Calculated properties

| formula | space group | system | functional | remark | result |
|---|---|---|---|---|---|
| lone H atom on freestanding monolayer h-BN hosting a 21.8° tilt boundary of 5–7 rings with homonuclear B–B bonds | - | the two faces of the relaxed defect are inequivalent, one labelled upper | transition-state theory on RPBE-D3(0) on r²SCAN+rVV10 geometries | not checked against measurements; the atom probably desorbs more easily than it passes; rough, by a factor of ten or more; no tunnelling | log10(k / s⁻¹) for passage through the sheet from the landing site on approach from above, 25 °C -16.0; log10(k / s⁻¹) for passage through the sheet from the landing site on approach from above, 400 °C 0.3 |
| intermediate of the gas-phase ligand exchange Ru(CH2CHCH2)2(cod) + AlCl3 → Ru(CH2CHCH2)(cod)Cl + Al(CH2CHCH2)Cl2 | - | singlet, with both the old and the new bonds; cod: 1,5-cyclooctadiene | ωB97X-D3(BJ) | - | length of the Ru–C bond that is cleaved in the reaction 2.40 angstrom; MBO of the Ru–C bond that breaks in the reaction 0.83; length of the Al–Cl bond that is cleaved in the reaction 2.25 angstrom; MBO of the Al–Cl bond that breaks in the reaction 0.69; Ru–Cl distance (bond formed in the reaction) 2.47 angstrom; MBO of the Ru–Cl bond that forms in the reaction 0.55 |
| monoclinic HfO2 | P21/c | Sr on Hf's site next to Ti on Hf's site, charge -1, spin 1/2, about C1 symmetry, nucleus: O with 3 Hf at 2.05 to 2.12 Å, 2.68 Å from the atom with the most spin | PBEsol on HSE06 geometries | this charge is never the stable one; the sign means little, as η is near 1 | nuclear quadrupole coupling constant of ¹⁷O 0.52 MHz |
| an extra Ta atom in hydrogenated amorphous silicon nitride (SiN:H) with 20% H | - | charge +4, Fermi level at mid-gap, mean over cells' lowest sites | DD-PBE0 on r²SCAN geometries | not checked against measurements; the glass is a bond-switching model; the guest binds to a flaw of the glass in some cells | solution energy with a gas-phase Ta atom as reference -1.88 eV |
| Ti(0001) at a terrace loading of 7.6 F/nm² | - | etch step *TiF2 + *F → TiF3(g) (the Ti is an adatom, and takes F from the terrace), cell area 1.19 nm² | transition-state theory on RPBE//r²SCAN+rVV10 | not checked against measurements; a higher saddle may lie on the way; its electronic state is in doubt; r2SCAN+rVV10's magnetism here may be an artefact; the products lie above the transition state | log10(k [s⁻¹]) of the activated step at 25 °C 1.1; log10(k [s⁻¹]) of the activated step at 250 °C 6.4; log10(k [s⁻¹]) of the activated step at 600 °C 9.2 |
| gaseous ZnCl2(thf) | - | name: dichloro(tetrahydrofuran)zinc | G0W0@ωB97X-D3(BJ)//ωB97X-D3(BJ) | not checked against measurements | E_B of occupied level 2 (numbered from the HOMO, degenerate levels grouped) 11.3 eV; E_B of occupied level 3 (numbered from the HOMO, degenerate levels grouped) 11.7 eV; E_B of occupied level 4 (numbered from the HOMO, degenerate levels grouped) 11.9 eV; E_B of occupied level 5 (numbered from the HOMO, degenerate levels grouped) 12.5 eV; E_B of occupied level 6 (numbered from the HOMO, degenerate levels grouped) 12.9 eV; E_B of occupied level 7 (numbered from the HOMO, degenerate levels grouped) 13.4 eV |
| NiSi(010) (clean surface, Pnma indexing, b = shortest axis) | - | Cl atom (bonded to Al, and to Si of the surface) of intact adsorbed AlMeCl2, θ = 0.89 nm⁻² | r²SCAN+rVV10 | the thin slab distorts; the surface is metastable, as it has a lower form; at best metastable, as a reacted form is lower | interatomic distance between bonded Cl and Al atoms 2.33 angstrom; adsorbate–surface Cl–Si bond length 2.29 angstrom; Δz above the uppermost heavy atom of the adsorbate-free surface 2.0 angstrom |
| reaction Cu(Me-amd)* → Cu(CH3NC(CH3)NCH2)* + H* on Al-terminated θ-CuAl2(001) precovered with 6.2 C2H5 per nm² | - | 1.46 nm² cell, Me-amd: N,N'-dimethylacetamidinate | harmonic transition-state theory on RPBE//rev-vdW-DF2 | the surface itself rearranges; the layer rearranges into a higher form than its reference, and a lower one may exist; the layer has a lower arrangement that the search missed; may be too fast, as any rise to the separated fragments isn't counted; the reactant is unbound in this method, so this means little | log10(k_1/s⁻¹), forward step, T = 200 °C -3.4; log10(k_1/s⁻¹), forward step, T = 300 °C -0.6; log10(k_1/s⁻¹), forward step, T = 400 °C 1.4 |
| tetragonal (P42/nmc) ZrO2 with Al on 12.5% of the cation sites and charge-compensating vacancies on 3.12% of the O sites, the dopants clustered on neighbouring sites | - | unstrained Zr28Al4O62 supercell | DFT-LDA | the same calculation in r2SCAN+rVV10 missed its lab check | total energy difference with respect to the polar Pca2_1 polymorph -17.3 meV per formula unit |
| Ru | P63/mmc | Ti_Ru-O_i pair, 96-atom host supercell, defects separated by 1.86 Å, no host atom adjacent to both, 3 ruthenium atoms next to the oxygen | r²SCAN | - | excess relaxation volume of the pair over the two separated defects combined -0.9 Å3; maximum host-atom displacement 0.34 angstrom; Bader charge on Ti 1.50 e; shortest Ti-Ru interatomic distance 2.55 angstrom; Ti off-site displacement 0.22 angstrom; Bader charge on O -1.04 e |
| low-density a-InGaZnO4 model with ρ = 5.24 g·cm⁻³ | - | O atom (neighbours Ga at 1.87 Å (which has 4 O), Ga at 1.88 Å (5 O), In at 2.22 Å (6 O), Zn at 2.37 Å (4 O)), pristine structure from quench run 6, 1 eV line broadening, absolute energy scale set by the measured peak of ZnO | r²SCAN with a full core hole | such values missed their lab check; a learned potential made the glass | oxygen K-edge XAS onset (0.25 Mb cross-section threshold) 532.56 eV; spectral centroid E_c of the oxygen K-edge absorption in the range 528 to 548 eV 538.43 eV; O K-edge XANES peak energy (peak 1 of 3) 534.2 eV; photon energy of O K-edge absorption peak 2 of 3 535.8 eV; O K-edge XANES peak position (peak 3 of 3) 538.0 eV |
| planar-constrained hexagonal h-Al0.75Sc0.25N doped with Zr on 6.25% of cation sites and charge-balanced by 2.08% cation vacancies | - | epitaxial constraint: wurtzite-phase (0001), biaxial strain +1%, single quasirandom configuration, Al32Sc12Zr3N48 | GGA-PBEsol | not checked against measurements | a lattice parameter 3.317 angstrom; cell parameter c 4.433 angstrom |
| Ti-doped t-Hf0.5Zr0.5O2 (P42/nmc, 12.5% Ti on cation sites) | - | coherent with the (001) plane of the polar phase at -2% biaxial strain, in its own most stable orientation, one SQS supercell (Hf14Zr14Ti4O64) | DFT-LDA | not checked against measurements; the tetragonal cell is distorted, and is tetragonal only on average | shortest axis of the pseudocubic unit cell 4.854 angstrom; middle pseudocubic lattice parameter 5.068 angstrom; largest of the three pseudocubic cell lengths 5.185 angstrom |
| Al3Ni2 | P-3m1 | W diffusion by exchange with a vacancy, on the Ni sublattice, in a pair with one Ni vacancy | r²SCAN | - | QTAIM charge of W in the ground-state configuration -3.23 e; W magnetic moment in the lowest-energy configuration 0 μB; ground-state relaxation volume 7.1 Å3; nearest tungsten-aluminum separation in the lowest-energy state 2.54 angstrom; nearest tungsten-nickel separation in the lowest-energy state 2.79 angstrom |
| elementary step CH3COH* + * → CH3CO* + H* on Pt(111) | - | - | rev-vdW-DF2 | - | r(O···H) of the scissile bond in the transition structure 1.40 angstrom; imaginary frequency of the transition state (magnitude, rigid slab) 681 cm^-1; net adsorbate charge at the transition state from Bader analysis 0.26 e; ZPE difference between transition state and initial state -0.16 eV |
| non-crystalline In–Ga–Zn oxide with [In]:[Ga]:[Zn] = 1:2:1 | - | O atom (bonded to 1 Ga and 3 Zn; 3.46 Å from the defect) at an O vacancy (charge 0; the missing O was bonded to 2 Ga and 2 Zn; nearest metals Ga at 1.3 Å, Zn at 1.8 Å, Zn at 2.0 Å, Ga at 2.4 Å and Ga at 3.2 Å) | r²SCAN | such values missed their lab check; a learned potential made the glass; includes a lasting rearrangement of the glass | ¹⁷O quadrupole coupling constant (C_Q) 2.52 MHz; electric-field-gradient (EFG) asymmetry η 0.71 |
| Si(NH2)3-NH2 + H2O reaction in aqueous solution (Si–N cleavage, silicon nitride cluster model) | - | pure water, 4 explicit water molecules added, via the associative pathway | ωB97M-V/SMD//B3LYP-D4 | this method missed its lab check; ωB97M-V's Si-N barriers are far below those from measured etch rates | largest free energy barrier at 25 °C measured from the reactants or any preceding minimum 75.7 kJ mol⁻¹; log10 k (Eyring, per bond, k in s⁻¹, 25 °C, pure water) -0.5 |
| hexagonal GaN | - | Cd replacing Ga next to Fe replacing Ga, charge 0, spin 2, about C1 symmetry, nucleus: Fe with 4 N at 1.85 to 1.96 Å, part of the defect and with the most spin | DD-PBE0 on HSE06 geometries | - | local spin population from Voronoi analysis 3.663 electrons |
| gaseous Pt(CO)2(thf)⁻ | - | doublet, in loosely held pieces, anion of: dicarbonyl(tetrahydrofuran)platinum | ωB97X-D3(BJ) | - | zero point energy (ZPE) 3.633 eV |
| amorphous In-Ga-Zn oxide (In:Ga:Zn = 2:1:3) | - | Zn atom (bonded to 4 O; 3.91 Å from the defect) at an O vacancy with one H 2.6 Å away (charge -1; as H on metal; the missing O was bonded to 3 In and 1 Zn; the metals nearest to the vacant site are In at 1.8 Å, Zn at 2.3 Å, In at 2.3 Å, In at 2.6 Å and Zn at 2.8 Å) | r²SCAN | such values missed their lab check; a learned potential made the glass; it may ionize in a larger cell; metals trap two of the electrons, and in HSE06 such forms are almost never as stable as charge +1 | ⁶⁷Zn NQCC (C_Q) -15.9 MHz; electric-field-gradient (EFG) asymmetry η 0.59 |
| gas-phase protolysis Pt(MeCp)(CH3)2Cl + HCl → Pt(MeCp)(CH3)Cl2 + CH4 | - | - | ωB97X-D3(BJ) | - | length of the reacting Pt–C bond in the first reactant 2.05 angstrom; Mayer bond order of the reacting Pt-C bond in the first reactant 0.92; net charge on the Pt atom in reactant 1 by Hirshfeld partitioning 0.49 e; second reactant's reacting H–Cl bond length 1.28 angstrom; BO_Mayer(H–Cl) of the reacting bond in reactant 2 0.99 |
| layered hexagonal (held flat) AlN with Mg on 16.7% of the cation sites and Ge on 16.7% of the cation sites | - | stress-free, one quasi-random Al32Mg8Ge8N48 cell | r²SCAN+rVV10 | - | volume per cation site 20.28 Å3; c/a axial ratio 1.268 |
| substitutional Sc at the Ti site 1.3 Å below the Al-terminated γ-TiAl(110) surface | - | indexed on the four-atom unit cell | rev-vdW-DF2 | - | vertical offset of Sc above the highest atoms of the clean substrate -1.14 angstrom; distance of Sc from the ideal lattice position 0.17 angstrom; nearest-neighbor Sc–Ti distance 2.85 angstrom; nearest-neighbor Sc–Al distance 2.86 angstrom; Sc Bader charge 1.07 e; maximum displacement of the host atoms 0.15 angstrom |
| hydroxylated α-Al2O3(0001) slab carrying 15.3 bridging OH groups per square nanometre | - | reaction O-H* + Y(MeCp)3 → O-Y(MeCp)2* + MeCpH (first ligand exchange), simulation cell of area 1.37 nm² | HSE06-D3(BJ)//r²SCAN+rVV10 | not checked against measurements | energy of the separated products relative to the separated reactants -0.26 eV; E(separated products) − E(separated reactants) at the best site found -0.87 eV; E(adsorbed products before desorption) − E(separated reactants) -0.83 eV; gaseous product desorption energy 0.57 eV |